First-principles data

Compound & Case & Functional & Remark & Result \\
\hline
cyclo[CH(O)CHCHCHCHCH]* on Mo(110) & - & RPBE//rev-vdW-DF2 & the same calculation in rev-vdW-DF2 missed its lab check & formation energy (gas-phase references: H$_2$O, CH$_4$, H$_2$) 6.59 eV \\
Ca-Hf co-doped wurtzite AlN with 8.33% Ca and 8.33% Hf on the cation sites & (0001) film at -1% biaxial strain, one quasi-random Al40Ca4Hf4N48 cell, single domain & LDA & not checked against measurements & stiffness coefficient C11 335 GPa; stiffness coefficient C12 153 GPa; stiffness coefficient C13 126 GPa; stiffness coefficient C33 302 GPa; stiffness coefficient C44 91 GPa \\
a-InZnO (In:Zn = 2:1) & O atom (bonded to 2 In and 2 Zn at 2.05 to 2.19 Å), defect-free, quenched sample 2 & HSE06 on r2SCAN geometries & such values missed their lab check; a learned potential made the glass & electric quadrupole coupling constant C_Q of the O-17 nucleus -3.85 MHz \\
(2×2)-O/Ru(0001) (0.25 ML, hcp hollow) & C atom (in C2H5Zn; bonded to 2 H, C and Zn) of the adsorbed product of the step ZnEt2 → ZnEt* + Et*, coverage 0.99 per nm² & RPBE ΔSCF on r2SCAN+rVV10 geometries & its lab check passed, but had no case like this; the product may have lower forms & C 1s core-level binding energy relative to E$_F$ (calibrated against one experimental peak) 283.30 eV \\
SiCl4 adsorbed on fluorinated monoclinic ZrO2(001), with 7.5 bridging F per nm² & coverage 0.93 per nm², intact & RPBE-D3//r2SCAN+rVV10 & not checked against measurements; at best metastable, as a reacted form is lower in r2SCAN+rVV10 & E$_{ad}$ (negative values indicate attraction to the surface) -0.40 eV \\
reduced-density amorphous InGaZnO$_4$ (ρ = 4.75 g cm⁻³) & Zn atom (bonded to 3 O and 1 H; to 3 O without the defect; 1.73 Å from the defect) at interstitial H (charge -1; as H on metal; nearest metals Ga at 1.7 Å, Zn at 1.7 Å, Zn at 3.4 Å, In at 3.6 Å and Zn at 3.6 Å) & r²SCAN & not checked against measurements; a learned potential made the glass; usually not the lowest form at this charge; without the cell's charged background, about 0.2 eV higher per unit of positive charge; with the core hole its sign may differ & Zn 1s binding energy shift in the initial-state approximation, relative to the Zn mean in the pristine film -0.04 eV; Zn 1s binding energy shift in the initial-state approximation, relative to the same atom without the defect -0.85 eV \\
dimerized Si(100) (2×1) with a monolayer of F, one on each dimer atom & reacted AlCl3 (split into AlCl2F (with F from the slab, on F) and Cl (on Si)), coverage 0.85 per nm² & r2SCAN on r2SCAN+rVV10 geometries & other products may be lower & change in the vacuum energy level from the adsorbate-free to the adsorbate-covered surface 0.02 eV \\
antiparallel-stacked bilayer SnS$_2$ (AbC CbA) & at +4% biaxial strain, sites lettered from the bottom, anions in capitals & LDA & not checked against measurements & stacking energy ΔE$_{stack}$ relative to the AbC AcB registry 106.51 meV per unit cell; distance from the top atomic plane of the lower layer to the bottom atomic plane of the upper layer 3.683 Å \\